DFT results

Compound & System & Method & Remark & ΔE$_{B}$(N 1s) relative to N bonded to 2 C and Al in Al(NMe2)3(g) [eV] & Initial-state part of the N 1s shift (relative to N bonded to 2 C and Al in gaseous Al(NMe2)3) [eV] & Final-state (screening) part of the N 1s shift (relative to N bonded to 2 C and Al in gaseous Al(NMe2)3) [eV] \\
\hline
bare α-Al2O3(0001) & N atom (bonded to 2 C and Al, and to Al of the surface; one of 3 alike) of intact adsorbed Al(NMe2)3, coverage 0.73 per nm² & r2SCAN ΔSCF on r2SCAN+rVV10 geometries & not checked against measurements; partly dissociated, with a bond stretched by over 18% & 0.38 & 1.29 & -0.91 \\